Within r2SCAN, NpCa4N5 (space group I4/m, tetragonal) is found to have a dNN(Np–N) of 2.06 Å and a dNN(Ca–N) of 2.42 Å.
Within r2SCAN, K2Sc2ZrTe6 (space group C2/m) is found to have an electronic band gap at the r2SCAN level without SOC of 0.65 eV.
Within r2SCAN, ordered CaNi2Sn0.5Ge1.5 (space group P-4m2, tetragonal) is found to have a maximum ρλ over the transport axes of 29.3 ×10⁻¹⁶ Ω m².
Within r²SCAN+rVV10, Y4PtTe2S (space group P2/m) is found to have an absorptive part of the interband relative permittivity at 3 eV of 7.0 and an absorptive part of the interband relative permittivity at 5 eV of 9.1.
BeSeO4·4H2O (space group Cmce, orthorhombic) was studied in r²SCAN+rVV10, where its energy separation ΔE to the next valence band equals 0.00 eV.
Within r2SCAN, InMgLa2 (space group P4/mmm, tetragonal) is found to have an absorptive part of the interband relative permittivity at 0.5 eV of 18, an absorptive part of the interband relative permittivity at 0.75 eV of 20, an absorptive part of the interband relative permittivity at 1 eV of 39, an absorptive part of the interband relative permittivity at 1.25 eV of 35, an absorptive part of the interband relative permittivity at 1.5 eV of 29 and an absorptive part of the interband relative permittivity at 2 eV of 21.
Within r²SCAN+rVV10, AuLi4I5 (space group R3m, rhombohedral) is found to have a dNN(Li–I) of 2.74 Å and a dNN(Au–I) of 2.77 Å.
MgMnGe2O6 (space group C2/c) was studied in r²SCAN+U, where its elastic constant C46 equals 14.5 GPa.
Ag3MgSr2Sb4 (space group P-4m2, tetragonal) was studied in r²SCAN+rVV10, where its real part of the dielectric function at 633 nm equals 13 and its imaginary part of the dielectric constant at a wavelength of 633 nm equals 7.3.
C8H12CdN8O4 (space group P21/c, monoclinic) was studied in r²SCAN + spin-orbit coupling, where its spin splitting ΔEVB equals 0.00 meV, its linear-in-k valence-band spin-splitting parameter equals 0.00 eV Å, its spin splitting ΔCB equals 0.00 meV and its conduction band spin splitting parameter αc equals 0.00 eV Å.
Within r2SCAN, SnZnTi4 (space group C2/m, monoclinic) is found to have a maximum ρλ over the transport axes of 36.8 ×10⁻¹⁶ Ω m².
Within r2SCAN, AlZn2La3 (space group P-3m1, trigonal) is found to have an elastic constant C11 of 92.0 GPa, an elastic constant C12 of 30.6 GPa, an elastic constant C13 of 22.7 GPa, an elastic constant C33 of 98.7 GPa, an elastic constant C44 of 22.6 GPa and an elastic constant C14 of -10.3 GPa.